Calculated properties

Q: What does HSE06 + transition-state theory with a kT/h prefactor give for Si dangling bond back-bonded to two Si and one O near the interface of the HfO2/SiO2/Si(001) stack (0.6 Å into the Si from interface 1, the upper (001) face of Si against SiO2, total charge 0, reaction: Si• + HF → Si-F + H) (remark: one path at one site in one model; the released atom ends up bonded, not free; not checked against measurements)?
A: The log10 of the reverse-reaction rate per second with zero-point vibrational energy correction, 125 °C is -7.1 and the log10 of the reverse-reaction rate per second with zero-point vibrational energy correction, 400 °C is 1.3.

Q: What does HSE06 + transition-state theory with a kT/h prefactor give for an O₂Si≡Si• centre near the SiO2/Si(111) interface (1.4 Å into the amorphous SiO2 from interface 1, total charge +1, reaction: Si-H + H on an anion → bare Si + H2) (remark: one path at one site in one model; this method missed its lab check)?
A: The log10 of the reverse-reaction rate per second with zero-point vibrational energy correction, 125 °C is 6.3 and the log10 of the reverse-reaction rate per second with zero-point vibrational energy correction, 400 °C is 9.2.

Q: What does r2SCAN+rVV10 + transition-state theory with a kT/h prefactor give for the •Si≡O3 defect near the interface of SiO2 on Si-strained Si0.75Ge0.25(001) (3.6 Å into the amorphous SiO2 from interface 2, total charge 0, reaction: Si-F + H2O → Si-OH + HF) (remark: one path at one site in one model; the products have a lower arrangement; not checked against measurements)?
A: The log10 of the reverse-reaction rate per second with zero-point vibrational energy correction, 125 °C is 6.0 and the log10 of the reverse-reaction rate per second with zero-point vibrational energy correction, 400 °C is 9.0.

Task: estimate the HSE06 + transition-state theory with a kT/h prefactor result for an ordinary near-interfacial Si–Si bond in a SiO2-on-Si0.5Ge0.5(001) stack (Si0.5Ge0.5 strained to a∥ = a_Si) (1.6 Å into the Si0.5Ge0.5 from interface 1, total charge 0, reaction: Si-Si + H2 → Si-H + H-Si) (remark: one path at one site in one model; not checked against measurements).
Answer: log10 of the reverse-reaction rate per second with zero-point vibrational energy correction, 125 °C -6.5 and log10 of the reverse-reaction rate per second with zero-point vibrational energy correction, 400 °C 1.7